First-principles data

Q: What does PBEsol + SOC + Landauer transport give for the Ta-decorated Σ9 (114)[1-10] symmetric tilt grain boundary in bcc W (solute in place of W, solute density per area 4.69 nm⁻²) (remark: the same calculation in r2SCAN missed its lab check on pure metals' clean boundaries; may not be converged)?
A: The excess specific resistance relative to the clean boundary is -0.080 fΩ m², the resistance–area product (RA) is 1.52 fΩ m², the average electron reflection coefficient is 55.1 % and the areal Landauer conductance is 0.3627 ×10¹⁵ S/m².